DFT results

Calculations on adsorbed CF4 on the clean (001) surface of C54-TiSi2 (intact molecule, surface coverage 0.64 nm^-2) with r²SCAN+rVV10 (remark: the thin slab distorts; the surface is metastable, as it has a lower form) yield a shortest F(adsorbate)-Ti(surface) bond length of 2.42 Å and a maximum change in C–F bond length upon adsorption of 0.035 Å. Calculations on atomic F adsorbed on TiN(111), with a full layer of O in the places of the next N, and H on one O in three (1.08 adsorbates per nm²) with RPBE (remark: an idealized termination; a bond of the surface opens) yield a shortest F(adsorbate)-Ti(surface) bond length of 1.80 Å.